Simulation summary

compound, system, theory, remark, "trap energy E_T − E_V for the +2/0 transition, with E_V of 4H-SiC [eV]"
a Si vacancy with N in place of C beside it near the interface of nitrided SiO2 on the polar faces of 4H-SiC, "3.2 Å into the 4H-SiC from interface 1, the Si face, (0001), of 4H-SiC against nitrided SiO2", HSE06 hybrid DFT, one site in one model; the defect moves or rebonds away from this site; its rebonding leaves an atom further out short of a bond; a broken-symmetry spin state; this method missed its lab check, 0.63